Rh₃W (No. 194), silver substituting for rhodium, 1 in 18 by PBEsol => average DOS within approximately ±0.4 eV of the Fermi level 0.699 states/eV per atom
ordered Ta₀.₄₃₇₅Nb₀.₅₆₂₅ (No. 221) by optB86b-vdW => average DOS within approximately ±0.4 eV of the Fermi level 1.433 states/eV per atom
CoSc₂Si₂ (No. 12), neutral scandium vacancy defect (10-fold site), 30-atom cell by GAM => average DOS within approximately ±0.4 eV of the Fermi level 0.704 states/eV per atom
GaZnScO₄ (No. 160), phosphorus substituting for oxygen (next to 3 Sc and 1 Zn), 1 in 16 by PBEsol => substitution energy E_sub 6.60 eV